Calculations on NbTeSeBr₂ (space group No. 12) with HSE06 yield a calculated smallest direct band-gap energy E_g,dir of 1.46 eV and a calculated band gap in the presence of spin-orbit coupling of 1.20 eV.
Calculations on La₃O₆B (space group No. 148) with r2SCAN yield a calculated smallest direct band-gap energy E_g,dir of 2.84 eV.